| compound | space group | case | method | remark | result |
|---|---|---|---|---|---|
| AlCl3 adsorbed on NH2/NH3-terminated GaN(0001), 3 NH2 and 1 NH3 per 4 top Ga atoms | - | coverage 0.95 per nm², intact | rev-vdW-DF2//r2SCAN+rVV10 | not checked against measurements; the slab has an unscreened polarization field; counts from the monomer, though the vapour can be largely dimers | E_ads (negative for stable adsorption) -1.65 eV |
| cubic iridium | Fm-3m, cubic | in shear on (111) along [1-10], other stresses relaxed | r²SCAN | past the first instability in r2SCAN | d_min(Ir–Ir) at peak stress (neighbor pairs of the unstrained lattice) 2.63 Å; maximum Ir-Ir distance at maximum stress among pairs that are neighbors at zero strain 2.92 Å |
| interstitial H near the interface of amorphous SiO2 on amorphous InGaZnO4 | - | 4.1 Å into the amorphous SiO2 from interface 2, bonded to 1 O at charge +1, bonded to 1 Si at charge -1 | TASK | one site in one model; one charge is only metastable; the same calculation in HSE06 missed its lab check | thermodynamic charge-state transition energy (+1/0) measured from the valence band top of amorphous InGaZnO4 3.58 eV |
| hexagonal Li2Ni12P7 | P-6, hexagonal | r2SCAN structure | r2SCAN + Boltzmann transport with a constant relaxation time | this method missed its lab check on Hall coefficients for a constant mean free path; a component's sign depends on the scattering that is assumed; so anisotropic that a polycrystal's value can lie far from the mean | 295 K ordinary Hall coeff. (low field, B along a, − for electrons, + for holes) 6.08 ×10⁻¹⁰ m³/C; low-field ordinary RH (295 K, H ∥ c) -2.45 ×10⁻¹⁰ m³/C; ordinary ⟨RH⟩ (295 K, B → 0, orientation average) 3.23 ×10⁻¹⁰ m³/C |
| Cl at the Ir/α-Al2O3 coincidence phase boundary, (111) plane of Ir against the Al-terminated (0001) plane of α-Al2O3 | - | substituting for Ir 3.9 Å from the interface plane, one solute atom per 0.77 nm², matched at 3:1 surface cells, rotated by 30°, Al2O3 strained by -1.1% and -1.1% | r²SCAN | not checked against measurements; an idealized interface, with no sites tried inside the Al2O3; the cell's two interfaces act on each other across the thin layer | segregation energy relative to a substitutional site in bulk Ir (negative = favorable segregation) -0.42 eV |
| the gas-phase ion-pair formation e⁻ + Ta(NtBu) → Ta⁻ + NtBu⁺ (rearranged) + e⁻ | - | - | CCSD(T)//ωB97X-D3(BJ) | not checked against measurements; an atom's spin-orbit lowering may be too small | thermodynamic threshold energy at 0 K 12.08 eV |
| SiHCl2 adsorbate on the silicon-terminated (111) face of C54-structured TiSi2 already covered by 8.8 additional silicon atoms per square nanometer | - | 1.36 nm² cell | rev-vdW-DF2 | - | net Bader charge of the adsorbate -0.03 e; ΔΦ_ads -0.01 eV; highest-frequency harmonic mode of the adsorbate 2167 1/cm |
| gas-phase GaClI fragmenting into GaI and atomic chlorine | - | - | ωB97M-V//ωB97X-D3(BJ) | not checked against measurements | bond dissociation energy (BDE) at 0 K 2.16 eV |
| polar orthorhombic (Pca2_1) HfO2, Gd on 6.25% of cation sites, Ce on 3.12% of cation sites, compensating O vacancies on 1.56% of O sites | - | stress-free, one quasi-random Hf29Gd2CeO63 cell | HSE | not checked against measurements | bulk modulus (Voigt–Reuss–Hill average) 208 GPa; Hill-averaged shear modulus 104 GPa |
| bare Si(100) p(2×2) surface with tilted dimers | - | Si atom (bonded to 3 C and Cl) of intact adsorbed SiMe3Cl, coverage 0.85 per nm² | r2SCAN ΔSCF on r2SCAN+rVV10 geometries | not checked against measurements; at best metastable, as a reacted form is lower; less sure, as electrons probably drifted into a level that the hole pulls down | Si 2p3/2 binding energy shift relative to Si bonded to 3 C and one Cl in gas-phase SiMe3Cl 0.05 eV; final-state (screening) part of the Si 2p3/2 shift (relative to Si bonded to 3 C and Cl in gaseous SiMe3Cl) -1.55 eV |
| bare Mo(110) | - | inhibitor layer of butylphosphonic acid (bound by BuPO3H2 → PC4H10O3* + ½ H2), 1.54 nm² cell | optB88-vdW//r2SCAN+rVV10 | r2SCAN+rVV10 missed its lab check on layers' densities and losses | coverage-dependent reaction energy per added molecule (3.9 to 4.6 molecules per nm²) -3.29 eV; coverage-dependent reaction energy per added molecule (4.6 to 5.2 molecules per nm²) -2.11 eV |
| the reaction CoH(PF3)2* → Co(PF3)2* + H* on Si-terminated CoSi2(111) | - | - | r2SCAN+rVV10//rev-vdW-DF2 | the same calculation in rev-vdW-DF2 missed its lab check | Ea from the adsorbed reactant 0.09 eV |
| a-InZnO (In:Zn = 1:3) | - | Zn atom (bonded to 4 O; 3.50 Å from the defect) at an O vacancy holding one H (charge -1; as H on metal; the missing O was bonded to 1 In and 3 Zn; nearest metals Zn at 1.5 Å, Zn at 2.0 Å, Zn at 2.1 Å, In at 2.1 Å and In at 3.5 Å) | r²SCAN | such values missed their lab check; a learned potential made the glass; it may ionize in a larger cell; metals trap two of the electrons, and in HSE06 such forms are almost never as stable as charge +1 | ⁶⁷Zn quadrupolar coupling constant C_Q 27.6 MHz; EFG asymmetry parameter η 0.55 |
| amorphous InGaZnO4 | - | O atom (bonded to 3 In and 1 Ga; 3.70 Å from the defect) at interstitial H (charge -1; as a hydroxyl; nearest metals Ga at 2.5 Å, Ga at 2.7 Å, In at 2.7 Å, Zn at 2.7 Å and Ga at 2.8 Å) | HSE06 on r2SCAN geometries | such values missed their lab check; a learned potential made the glass; it may ionize in a larger cell; metals trap two of the electrons, and in HSE06 such forms are almost never as stable as charge +1; includes a lasting rearrangement of the glass | ¹⁷O quadrupolar coupling constant C_Q 2.78 MHz |
| an O vacancy with added H near the interface of amorphous HfO2 on amorphous InGaZn4O7 | - | 6.7 Å into the amorphous InGaZn4O7 from interface 1 | HISS | one site in one model; a lower structure may be missing; the passivant doesn't stay bonded at the defect; includes a wider rearrangement of the stack; its depth differs with its charge; not checked against measurements | ΔE_pass relative to H2 molecules, EF at mid-gap of a-InGaZn4O7 (negative = exothermic) -1.72 eV |
| clean Si(001)-2×1 with its top two layers of Ge | - | reaction Si2H6(g) → SiH3* + SiH3* (dissociative adsorption; the two halves go to neighbouring atoms of two dimers in one row) at whichever two nearby dimer atoms give the lowest path (bare Ge and bare Ge), 2.36 nm² cell | transition-state theory on rev-vdW-DF2//r2SCAN+rVV10 | r2SCAN+rVV10 missed its lab check on barriers | decadic logarithm of the rate per available site in 1/s, from the gas phase over the barrier, at 1 Torr and 400 °C -3.0; decadic logarithm of the rate per available site in 1/s, from the gas phase over the barrier, at 1 Torr and 600 °C -1.9; decadic logarithm of the rate per available site in 1/s, from the gas phase over the barrier, at 1 Torr and 800 °C -1.3; decadic logarithm of the rate per available site in 1/s, from the gas phase over the barrier, at 1 Torr and 1000 °C -0.7; log10 k (s⁻¹) for barrier crossing from the adsorbed state, 400 °C 4.3; log10 k (s⁻¹) for barrier crossing from the adsorbed state, 600 °C 6.0 |